First-principles data

Compound, Space group, Case, Functional, Remark, Result
Ti4W, P21/m, "(001) surface, 13.8 Å film", GGA-PBEsol, -, E_vac − EF 3.4 eV
NbNi2Te2Se, P-1, -, GGA-PBEsol, -, density of states N(E) averaged over approximately EF ± 0.4 eV 0.607 states/eV per atom
ScPtPdIn, F-43m, "(110) surface, 6.9 Å film", r²SCAN, -, E_vac − EF 4.2 eV
TaRuCu2Pt2, Imm2, -, MACE-MPA-0 (machine-learned potential), -, frequency of the highest optical mode at Γ in the computed cell 333.5 cm^-1
CaLa2SbN, P4/mmm, -, HSE, -, density of states N(E) averaged over approximately EF ± 0.4 eV 0.524 states/eV per atom
Pt3Cu7, C2/m, "(010) surface, 3.7 Å film", HSE, -, E_vac − EF 4.8 eV
In4BiTe3, I4/mmm, "neutral Te-on-Bi antisite, 32-atom cell, from the pure elements", HSE, doubtful: it includes the strain energy of another functional's geometry, defect formation enthalpy ΔHf -0.6 eV
Ba3RuN3, P63/m, "neutral N interstitial, 28-atom cell, from the pure elements", MACE-MPA-0 (machine-learned potential), -, defect formation enthalpy ΔHf -0.4 eV
Pd3Sb2, Ibam, "neutral Pd interstitial, 30-atom cell", GGA-PBEsol, -, density of states N(E) averaged over approximately EF ± 0.4 eV 0.399 states/eV per atom
RbNbCl6(11-20) surface, R-3, 9.4 Å film, r²SCAN, -, electron affinity (EA) 5.2 eV
RhAl8(100) surface, I4/mmm, 4.2 Å film, MACE-MPA-0 (machine-learned potential), -, specific surface energy 1.0 J/m²
LaZrSbO6, P312, "N-for-O substitution, 16.7% N", BLYP, -, net magnetic moment of the simulation cell (spin only) 1 Bohr magnetons; highest spin moment of any atom 0.747 Bohr magnetons